Calculated properties

r²SCAN predicts that tetragonal AgAu5Al in P4/mmm, No. 123 has an unscreened Drude plasma frequency ħω_p of 7.43 eV, a minimum unscreened plasma energy over polarizations of 7.37 eV, a LSPR quality factor −ε′/ε″ (λ = 633 nm) of 2.8, an absorptance averaged over the solar spectrum in the opaque limit of 19 %, a luminous transmittance T_lum for a 10 nm thin film of 42 % and a width of the hyperbolic region of 0.00 eV.

r²SCAN predicts that Sr5MgZn4 in P4/mmm (remark: metallic, and in good metals electrons carry most of the heat) has a bulk-to-shear modulus ratio of 1.51, a longitudinal speed of sound of 3.54 km s⁻¹, a shear sound velocity of 2.10 km s⁻¹, an average sound speed v_avg of 2.32 km s⁻¹, a Debye temperature θD of 221 K and a glass limit of κ_lat of 0.44 W m⁻¹ K⁻¹.

r2SCAN+U predicts that cubic TlPuO3 in Fd-3m, No. 227 has a volume per atom of 17.9 A^3/atom.

r²SCAN predicts that trigonal AgTaTeO6 in P-31c, No. 163 has a B of 57.7 GPa.

r2SCAN+rVV10 gives orthorhombic I2BrCl in Cmc21, No. 36 a hole effective mass along b of 1.5 mₑ, an effective hole mass parallel to a of 4.9 mₑ and an effective mass of holes in the c direction of 6.4 mₑ.

r²SCAN predicts that hexagonal SrIrGa in P-6m2, No. 187 has a mean Sr Bader volume of 19.3 Å3, a mean Ir Bader volume of 32.0 Å3 and a mean Ga Bader volume of 19.7 Å3.

r²SCAN gives SrIrCuGa in R3m a Sr 4d PDOS at EF (states/eV/Sr atom) of 0.31, an Ir 5d PDOS at EF (states/eV/Ir atom) of 0.57, a Cu 3d PDOS at EF (states/eV/Cu atom) of 0.12, a Ga 4s PDOS at EF (states/eV/Ga atom) of 0.050 and a Ga 4p PDOS at EF (states/eV/Ga atom) of 0.52.

r²SCAN predicts that orthorhombic YAu3In in Pmmn, No. 59 has a ratio of absorption cross-section to particle volume for a small sphere suspended in water at wavelengths of 400 to 700 nm of 23 μm²/μm³ and a ratio of absorption cross-section to particle volume for a small sphere suspended in water at wavelengths of 700 to 1350 nm of 3.7 μm²/μm³.